Task: estimate the r2SCAN+rVV10 result for trigonal GaCr8Te16 in P3m1, #156.
Answer: formation energy from the elements -0.37 eV per atom

Q: What does r2SCAN give for Cr2(CN2)3 in R-3c?
A: The formation energy from the elements is -0.27 eV per atom.

Q: What does r2SCAN+rVV10 give for Ge7N8 in Cm?
A: The formation energy from the elements is -0.02 eV per atom.

Task: estimate the r2SCAN result for Mg2AlGe2P5 in I-4.
Answer: formation energy from the elements -0.46 eV per atom

Q: What does r2SCAN+rVV10 give for orthorhombic Sr3SnI2 in Immm, #71?
A: The formation energy from the elements is -1.35 eV per atom.

Task: estimate the r2SCAN result for Zn7Al22O40 in P1.
Answer: formation energy from the elements -2.99 eV per atom

Q: What does r2SCAN give for CoB2 in Pnma?
A: The formation energy from the elements is 0.07 eV per atom.

Q: What does r2SCAN+rVV10 give for KBa2Ge3SbSe in C2/m?
A: The formation energy from the elements is -0.94 eV per atom.